With rev-vdW-DF2, we obtain for Br substituting for Se (site 1 of 4) in HfSeTe [P3m1] (1 in 16) an electronic density of states near the Fermi level (within about 0.4 eV) of 0.266 states/eV per atom.
With HISS, we obtain for Mg3AuN [Pm-3m, #221] an electronic density of states near the Fermi level (within about 0.4 eV) of 0.258 states/eV per atom.
Calculations on Lu substituting for Y (site 2 of 2) in SrY4Se5 [R-3m] (6.25% Lu) with hybrid DFT (HSE06) yield an electronic density of states near the Fermi level (within about 0.4 eV) of 0.349 states/eV per atom.
With hybrid DFT (HSE06), we obtain for HfNb5C3N3 [P3m1, #156] an electronic density of states near the Fermi level (within about 0.4 eV) of 0.244 states/eV per atom.
Calculations on a neutral W vacancy in NbWS3Se [Pm, #6] (36-atom supercell) with GFN1-xTB (tight binding) yield an electronic density of states near the Fermi level (within about 0.4 eV) of 0.474 states/eV per atom.
Calculations on a neutral Ni interstitial in Ni5GaSe8 [I-4m2] (28-atom cell) with DFT (PBEsol) yield an electronic density of states near the Fermi level (within about 0.4 eV) of 0.645 states/eV per atom.
Calculations on VSnO4 [I41md] with DFT (PBEsol) yield an electronic density of states near the Fermi level (within about 0.4 eV) of 0.345 states/eV per atom, a spin polarization near the Fermi level of 96.43 %, a GH of 92.75 GPa, an aggregate Young's modulus Y (VRH) of 242.9 GPa, a C11 of 425.1 GPa and a C12 of 23.67 GPa.
With BEEF-vdW, we obtain for MgSc5 [P-6m2] an electronic density of states near the Fermi level (within about 0.4 eV) of 1.701 states/eV per atom.
Calculations on MoOI3Cl [Cm, #8] with rev-vdW-DF2 yield an electronic density of states near the Fermi level (within about 0.4 eV) of 0.535 states/eV per atom.
With DFT (r2SCAN), we obtain for Ti substituting for In in CsCl-type PdIn (x_Ti = 6.25%) an electronic density of states near the Fermi level (within about 0.4 eV) of 0.418 states/eV per atom.
Calculations on a neutral Ag vacancy in Mg9AgIn2 [P4/mmm, #123] (48-atom supercell) with r²SCAN+rVV10 yield an electronic density of states near the Fermi level (within about 0.4 eV) of 0.386 states/eV per atom.
With DFT (r2SCAN), we obtain for a neutral Zr vacancy (12-fold site) in Hf3ZrO [P1, #1] (30-atom supercell) an electronic density of states near the Fermi level (within about 0.4 eV) of 0.569 states/eV per atom.
Calculations on Al substituting for Zn in La6ZnBi2 [P-62m, #189] (x_Al = 25%) with r²SCAN+D4+SOC yield an electronic density of states near the Fermi level (within about 0.4 eV) of 1.207 states/eV per atom.
With HSEsol, we obtain for a neutral Hf vacancy in Hf2PdAl3 [P63/mmc, #194] (36-atom supercell) an electronic density of states near the Fermi level (within about 0.4 eV) of 0.583 states/eV per atom.
Calculations on a neutral N vacancy (site 3 of 3) in Hf5TiC3N3 [P3m1, #156] (36-atom supercell) with hybrid DFT (HSE06) yield an electronic density of states near the Fermi level (within about 0.4 eV) of 0.211 states/eV per atom.
With r²SCAN+SOC, we obtain for the (001) surface of Ca4Ir [I41/amd] (4.0 Å film) an electronic density of states near the Fermi level (within about 0.4 eV) of 0.646 states/eV per atom.
With hybrid DFT (HSE06), we obtain for Mg substituting for Mn in NbVMn2 [P4/mmm, #123] (x_Mg = 12.5%) an electronic density of states near the Fermi level (within about 0.4 eV) of 0.373 states/eV per atom.
With r²SCAN-L, we obtain for Hf substituting for Zr in ZrNbSi2As2 [P4mm, #99] (sublattice concentration 1/4) an electronic density of states near the Fermi level (within about 0.4 eV) of 0.280 states/eV per atom.
Calculations on neutral interstitial O in Y6ZrO12 [R-3, #148] (38-atom supercell) with hybrid DFT (HSE06) yield an electronic density of states near the Fermi level (within about 0.4 eV) of 0.505 states/eV per atom.
With r²SCAN+SOC, we obtain for a neutral Ir vacancy in Ta4Mo3Ir [Pmmm] (32-atom cell) an electronic density of states near the Fermi level (within about 0.4 eV) of 0.578 states/eV per atom.
With r²SCAN+SOC, we obtain for a neutral In vacancy (site 4 of 5) in Ba2AgIn7 [P-4m2] (30-atom cell) (remark: doubtful: a label or description may not fit the structure that was computed) an electronic density of states near the Fermi level (within about 0.4 eV) of 0.407 states/eV per atom.
With MS-PBEl, we obtain for Fe4NiAl3 [Cmmm] (remark: doubtful) an electronic density of states near the Fermi level (within about 0.4 eV) of 0.803 states/eV per atom, a spin polarization near the Fermi level of -7.23 % and a highest spin magnetic moment among all atomic sites of 1.158 μB.
Calculations on a neutral Sn interstitial in Sn3Si4 [C2/m] (42-atom cell) with DFT (PBEsol) (remark: doubtful: the cell, or its vacuum, may be too small for this result) yield an electronic density of states near the Fermi level (within about 0.4 eV) of 0.155 states/eV per atom.
Calculations on a neutral U vacancy in UAsTe [P4/nmm, #129] (24-atom supercell) with DFT (r2SCAN) yield an electronic density of states near the Fermi level (within about 0.4 eV) of 0.764 states/eV per atom, a spin polarization near the Fermi level of 71.02 %, a net magnetic moment of the simulation cell (spin only) of 14.74 μB and a highest spin magnetic moment among all atomic sites of 2.203 μB.
With DFT (PBEsol), we obtain for FeAsSb [P2/m, #10] an electronic density of states near the Fermi level (within about 0.4 eV) of 0.651 states/eV per atom.
With rev-vdW-DF2, we obtain for CoCuAl2 [Fm-3m, #225] an electronic density of states near the Fermi level (within about 0.4 eV) of 0.519 states/eV per atom.
With DFT (r2SCAN), we obtain for CaZnIn4 [Cmcm, #63] (remark: doubtful) an electronic density of states near the Fermi level (within about 0.4 eV) of 0.344 states/eV per atom.
Calculations on Fe substituting for Au in AuAl [Pnma, #62] (x_Fe = 25%) with PBEsol+SOC yield an electronic density of states near the Fermi level (within about 0.4 eV) of 0.450 states/eV per atom, a net magnetic moment of the simulation cell (spin only) of 1.454 μB, a highest spin magnetic moment among all atomic sites of 1.690 μB and a magnitude of the largest atomic orbital magnetic moment of 0.062 μB.
With r²SCAN+rVV10, we obtain for a neutral Zr vacancy (site 2 of 4) in Zr4Mo4CN7 [Pm] (32-atom cell) an electronic density of states near the Fermi level (within about 0.4 eV) of 0.328 states/eV per atom.
With MS0, we obtain for neutral interstitial N in ordered Zr0.75Ti0.25N [Cmmm, #65] (32-atom supercell) an electronic density of states near the Fermi level (within about 0.4 eV) of 0.325 states/eV per atom.
Calculations on ZrFe4Si2 [P42/mnm, #136] with rVV10 yield an electronic density of states near the Fermi level (within about 0.4 eV) of 0.915 states/eV per atom, a spin polarization near the Fermi level of -5.07 % and a highest spin magnetic moment among all atomic sites of 0.810 μB.
Calculations on Fe substituting for Mn (8-fold site) in Ti2WMn3 [P4/mmm] (8.33% Fe) with DFT (PBEsol) (remark: doubtful: the average over energy may be far from the value at the Fermi level itself, and can even change the other way) yield an electronic density of states near the Fermi level (within about 0.4 eV) of 0.655 states/eV per atom.